Task: estimate the PBEsol+D3 result for a 2D sheet of Bi$_3$SbTe$_6$ (space group Cm) (number of layers: 1).
Answer: calculated band-gap energy 0.85 eV

Task: estimate the LDA result for SnSiO$_4$ (space group P2$_1$).
Answer: calculated band-gap energy 2.38 eV

Task: estimate the PBE0@PBE result for Sr2AlNbO6 (space group P4/mmm).
Answer: calculated band-gap energy 3.19 eV

Task: estimate the GGA-PBE result for TiGeO$_4$ (space group Cmmm).
Answer: calculated band-gap energy 1.27 eV

Q: What does rev-vdW-DF2 give for PbGeCTe (space group P3m1)?
A: The calculated band-gap energy is 0.00 eV.

Q: What does HSE06@PBE give for the (0001) facet of yttrium sesquioxide (Y$_2$O$_3$) (space group R$\bar{3}$c) (thickness t = 15.2 Å)?
A: The calculated band-gap energy is 3.74 eV.
Measurements on bulk Y2O3 (Ia-3) find a band gap of 5.6 eV (approximate value).

Q: What does r²SCAN give for a slab model of the (110) surface of ZnMnS$_2$ (approx. thickness: 7 Å, orientation: {100} (parent cubic basis))?
A: The calculated band-gap energy is 0.00 eV.

Task: estimate the GGA-PBEsol result for a slab model of the (10$\bar{1}$0) surface of ditantalum carbide (Ta$_2$C) (approximately 8 Å thick, with V on the outermost Ta sites).
Answer: calculated band-gap energy 0.00 eV